| formula | system | functional | remark | minimum segregation energy over all sites, referenced to an interstitial site in bulk IrAl (negative = attractive) [eV] |
|---|---|---|---|---|
| N interstitial at the coincidence-site-lattice interface between IrAl(110) and O-terminated α-SiO$_2$(0001) (quartz) | one solute per 1.27 nm² of interface, lattice-matched at 10:6 surface cells with a 0° twist, mismatch strain of 1.4% and -0.6% taken up by SiO$_2$ | DFT-PBEsol | not checked against measurements; an idealized interface, with no sites tried inside the SiO2; the partner has distorted | -3.20 |